crystal	system	functional	remark	quadrupole coupling constant C_Q of ¹¹⁵In [MHz]
amorphous InGaZnO4 (cooled at 270 K/ps)	In atom (bonded to 6 O; 3.93 Å from the defect) at an O vacancy holding one H (charge +1; as H on metal; the missing O was bonded to 1 In and 2 Zn; nearest metals Zn at 1.8 Å, In at 2.2 Å, Zn at 2.3 Å, In at 2.8 Å and Ga at 3.1 Å)	HSE06 on r2SCAN geometries	such values missed their lab check, which had only other elements; a learned potential made the glass; includes a lasting rearrangement of the glass	-226